rutile SnO2 (P42/mnm), Sc on Sn's site, charge +1, spin 1, about C2v symmetry; DD-PBE0 on HSE06 geometries; summed spin population Σρ(O): 2.05 electrons; summed spin population Σρ(Sc): -0.02 electrons; summed spin population Σρ(Sn): -0.03 electrons
α-quartz SiO2, Sn_Si–S_O pair, charge state +3, total spin 1/2, approximate point group C1; PBEsol on HSE06 geometries; summed spin population Σρ(O): 0.40 electrons; summed spin population Σρ(S): 0.59 electrons; summed spin population Σρ(Si): 0.01 electrons; summed spin population Σρ(Sn): 0.00 electrons